Task: estimate the r²SCAN result for Fe8S7Cl (space group P4mm, no. 99).
Answer: density 3.77 g/cc, energy above the convex hull of competing phases 73 meV atom⁻¹, cohesion energy 4.22 eV per atom and DOS at the Fermi level 0.33 per eV per atom

Q: What does r2SCAN+rVV10 give for MgNi2Bi (space group P4/mmm)?
A: The density is 9.35 g/cc, the energy above the convex hull of competing phases is 229 meV atom⁻¹, the cohesion energy is 3.47 eV per atom and the DOS at the Fermi level is 0.50 per eV per atom.

Task: estimate the r2SCAN+rVV10 result for AgCu3S8 (space group C2/m).
Answer: density 4.52 g/cc, cohesion energy 3.52 eV per atom and DOS at the Fermi level 0.416 per eV per atom

Q: What does r²SCAN give for Ca2SbN3 (space group C2/m, no. 12)?
A: The density is 5.05 g/cc, the energy above the convex hull of competing phases is 74 meV atom⁻¹ and the cohesion energy is 4.17 eV per atom.